According to r²SCAN+rVV10, Ba4MnCuSi6 [Fmm2] (remark: not the ground state) has a computed band gap of 0.00 eV. According to HSE03, Al$_2$CuPd$_6$ (001) [Fmmm] (film 18.2 angstroms in thickness) has a computed band gap of 0.00 eV. At the PBEsol level, Ti$_2$HfC$_2$N (110) [I4mm] (film 8.8 angstroms in thickness) shows a computed band gap of 0.00 eV. At the HISS level, the (001) surface of Sc3Se2S [Immm] (5.7 Å film) shows a computed band gap of 0.00 eV. According to HSE06, Al$_3$Ru$_6$Nb$_2$Ti (001) [Immm] (film 12.9 angstroms in thickness) has a computed band gap of 0.00 eV. At the M08-HX level, Mg$_6$SSe$_5$ [P31m] shows a computed band gap of 5.80 eV. According to r²SCAN+D3(BJ)-ATM, In5GaAs2Sb4 [C2] has a computed band gap of 0.00 eV. At the HSE06+D3 level, CaPS$_3$ [R$\bar{3}$] shows a computed band gap of 3.90 eV. At the GW (G₀W₀@r²SCAN) level, a 2D sheet of HgTeCl [P$\bar{1}$] (2-layer) shows a computed band gap of 2.28 eV. According to HSEsol, CuGe$_2$As$_3$ (010) [Cc] (film 17.8 angstroms in thickness) has a computed band gap of 0.00 eV. At the PBEsol level, RhCoRu$_2$Hf$_8$ [I4/mmm] shows a computed band gap of 0.00 eV. At the HSE06 level, PtTaSi [P2$_1$/m] shows a computed band gap of 0.00 eV. According to PBEsol, Bi$_2$MgBa$_2$ (110) [Cmc2$_1$] (film 14.4 angstroms in thickness) has a computed band gap of 0.60 eV. At the PBEsol level, Zn$_2$Ca$_3$Sr$_2$ [C2/m] shows a computed band gap of 0.00 eV. At the vdW-DF3-opt2 level, Nb$_6$CN$_2$ (10$\bar{1}$0) [P$\bar{3}$1m] (film 9.2 angstroms in thickness) shows a computed band gap of 0.00 eV. According to rev-vdW-DF2, GeGaBiS [P3m1] has a computed band gap of 0.00 eV. According to WC, TaAlTiNaO$_6$ [R3] has a computed band gap of 0.35 eV. At the HISS level, SrSbS$_2$I (110) [P2$_1$/m] (film 16.8 angstroms in thickness) (remark: doubtful: the cells may differ in a second way, such as a distortion that only some of them made, so their differences needn't come from the stated change) shows a computed band gap of 2.93 eV. At the TM level, TiSiO$_4$ [P$\bar{4}$2$_1$m] shows a computed band gap of 1.78 eV. According to HISS, HfNbTi2O8(0 1 0) surface [Cmmm] (10.0 Å slab) (remark: doubtful) has a computed band gap of 0.98 eV. At the GW (G₀W₀@r²SCAN) level, a 2D sheet of ordered SnTe$_{0.25}$S$_{1.75}$ [P3m1] (1L) shows a computed band gap of 2.46 eV. At the HSE12s level, a 2D sheet of NbSe$_2$Cl$_2$ [P$\bar{1}$] (2-layer) shows a computed band gap of 2.05 eV. At the HSE06 level, Al$_2$Fe$_8$Si (001) [C2/m] (film 5.3 angstroms in thickness) shows a computed band gap of 0.00 eV. According to BEEF-vdW, Cs4CuAgNb2S8 [F222] has a computed band gap of 2.03 eV. At the r²SCAN level, Mo$_2$V$_6$Nb [C2/m] shows a computed band gap of 0.00 eV. According to HSE06, Sr2TiSnO6 [Fm-3m] has a computed band gap of 4.81 eV. At the r²SCAN+rVV10 level, MnNb$_2$Ta$_2$ (001) [I4/mmm] (film 8.1 angstroms in thickness) shows a computed band gap of 0.00 eV. At the optB86b-vdW level, a sheet of Mo2S2SeTe [C2/m] (1 layer) shows a computed band gap of 1.52 eV. At the SOGGA level, ZnSr$_2$PAs (100) [P2$_1$/m] (film 21.1 angstroms in thickness) shows a computed band gap of 0.40 eV. According to PBEsol, ordered AlP$_{0.5}$As$_{0.5}$ (11$\bar{2}$0) [R$\bar{3}$m] (film 7.2 angstroms in thickness) has a computed band gap of 0.00 eV. According to HSE12s, PuCs$_2$O$_2$Br$_4$ [C2/m] has a computed band gap of 2.44 eV. At the HSE06 level, SnCa$_2$Te$_3$ (10$\bar{1}$0) [P$\bar{3}$m1] (film 11.6 angstroms in thickness) shows a computed band gap of 1.27 eV.